Computed values

Ir₈Ni [I4/mmm, tetragonal], (110) plane strained biaxially by +2% / DFT-PBEsol / density of states N(E) averaged over approximately E_F ± 0.2 eV 1.137 states/eV per atom / energy relative to the unstrained structure 19.49 meV atom⁻¹ / mean biaxial stress (tension positive) 10.95 GPa
Ba₂FeO₆Ta [P4/mmm, tetragonal] / BLYP (remark: not the ground state) / density of states N(E) averaged over approximately E_F ± 0.2 eV 0.224 states/eV per atom / spin polarisation of the electronic states near the Fermi level -63.70 % / maximum site-projected spin moment 3.593 μ_B
Sr₃Tl [P4/mmm, tetragonal], in the Sr₃Al lattice / DFT-PBEsol (remark: doubtful) / density of states N(E) averaged over approximately E_F ± 0.2 eV 1.046 states/eV per atom / mean Fermi velocity ⟨v_F⟩ 2.836 10⁵ m/s
Mn2CoGe [P4/mmm], +3% biaxial strain in the (001) plane, other dimensions held / DFT (LDA) / density of states N(E) averaged over approximately E_F ± 0.2 eV 0.976 states/eV per atom / mean Fermi velocity ⟨v_F⟩ 1.803 10⁵ m/s / spin polarisation of the electronic states near the Fermi level -10.08 % / maximum site-projected spin moment 2.755 μ_B